slab model of the orthorhombic Pca21 HfO2 (100) surface (free-standing, 6 cation layers), polar axis c, at +1.5% biaxial strain, bare
functional: r2SCAN+rVV10
remark: not checked against measurements; it may have no barrier to the lower form; only metastable
mean bond length of O bound to 2 cations (at the surface): 2.02 Å
mean Bader charge of O bound to 2 cations (at the surface): -1.27 e
mean bond length of O bound to 3 cations (at the surface): 2.09 Å
mean Bader charge of O bound to 3 cations (at the surface): -1.31 e
mean bond length of O bound to 4 cations (at the surface): 2.24 Å
mean Bader charge of O bound to 4 cations (at the surface): -1.34 e

m-Hf0.5Zr0.5O2 (-111) slab in vacuum (P21/c, 8 cation layers), Hf and Zr in alternate planes, in-plane lattice relaxed, with areas as cut, bare
functional: r2SCAN+rVV10
remark: not checked against measurements
mean bond length of O bound to 2 cations (at the face with the higher vacuum level): 1.97 Å
mean Bader charge of O bound to 2 cations (at the face with the higher vacuum level): -1.21 e
mean bond length of O bound to 3 cations (at the face with the higher vacuum level): 2.14 Å
mean Bader charge of O bound to 3 cations (at the face with the higher vacuum level): -1.33 e
mean bond length of O bound to 4 cations (at the face with the higher vacuum level): 2.19 Å
mean Bader charge of O bound to 4 cations (at the face with the higher vacuum level): -1.36 e

a free-standing (111) film of 2 cation layers cut from polar orthorhombic (Pca21) ZrO2, polar axis c, with 1 × (OH⁻ added on the positive face and H⁺ added on the negative face) per 46 Å² cell
functional: r2SCAN+rVV10
remark: not checked against measurements
mean bond length of O bound to 2 cations (at the polarization's negative face): 2.01 Å
mean Bader charge of O bound to 2 cations (at the polarization's negative face): -1.28 e
mean bond length of O bound to 3 cations (at the polarization's negative face): 2.16 Å
mean Bader charge of O bound to 3 cations (at the polarization's negative face): -1.34 e
mean bond length of O bound to 4 cations (at the polarization's negative face): 2.19 Å
mean Bader charge of O bound to 4 cations (at the polarization's negative face): -1.33 e